RbPdH3 [P63/mmc] / r²SCAN / volume-normalised absorption cross-section of a small spherical particle in water over 400–700 nm: 38 μm²/μm³ / volume-normalised absorption cross-section of a small spherical particle in water over 700–1350 nm: 0.82 μm²/μm³
hexagonal Fe3Sn / r²SCAN / mean Bader effective charge QB of Fe: 0.06 e / mean Bader effective charge QB of Sn: -0.17 e
monoclinic K6ICl5 [C2/m] / r2SCAN+rVV10 shifted to the HSE06 gap / refractive index n (λ → ∞): 1.59 / optical dielectric constant: 2.51 / real refractive index (589 nm): 1.61 / long-wavelength Δn: 0.001 / birefringence (λ = 589 nm): 0.001 / Abbe number: 42
monoclinic Zr2AgGa2 [C2/m] / r²SCAN / formation energy: -0.48 eV per atom
orthorhombic Zr3Co [Pnma] / r²SCAN / mean Bader effective charge QB of Zr: 0.70 e / mean Bader effective charge QB of Co: -2.10 e
rhombohedral Pd6Ag2BAs [R-3] / r²SCAN / silver electric field gradient (Vzz): -2.65 ×10²¹ V/m² / electric field gradient asymmetry η at the silver nucleus: 0.02 / boron electric field gradient (Vzz): -0.09 ×10²¹ V/m² / electric field gradient asymmetry η at the boron nucleus: 0.00 / abs(CQ) for B: 0.087 MHz / highest nuclear quadrupole resonance frequency of boron: 0.043 MHz
trigonal LiTlHgF6 [P-31c] / r²SCAN / E_hull: 48 meV per atom / E_coh per atom: 3.15 eV per atom / density ρ: 6.99 g/cm^3 / formation energy with SOC: -2.087 eV per atom
cubic Ti6IrAu [Pm-3] / r²SCAN / mean atomic volume: 16.1 Å3/atom
C5H16N2O11S2U [P-1] / r2SCAN+rVV10 / elastic constant C44: 21.8 GPa / elastic constant C55: 18.1 GPa / elastic constant C66: 11.0 GPa / elastic constant C14: 4.8 GPa / elastic constant C15: 0.7 GPa / elastic constant C16: 1.3 GPa
C6H6Cl2KNO3S [P21/c] / r2SCAN+rVV10 / average Bader volume of K: 19.1 Å³ / average Bader volume of C: 10.6 Å³ / average Bader volume of O: 18.0 Å³ / average Bader volume of N: 15.3 Å³ / average Bader volume of H: 4.9 Å³ / average Bader volume of S: 5.6 Å³
monoclinic Tl3TcF7 [Cm] / r2SCAN+rVV10 / mh* along b: 6.6 m0 / hole effective mass at 4° from the normal to the ab plane: 6.9 m0 / mh* (4° from a): 14 m0
monoclinic C10H10Cu3N4O12 [P21/c] / r2SCAN+rVV10 shifted to the HSE06 gap / 589 nm refractive index for polarization 8° off the c-axis: 1.55 / refractive index for 589 nm light polarised parallel to the b-axis: 1.94 / RI at 589 nm (almost normal to the bc plane): 1.98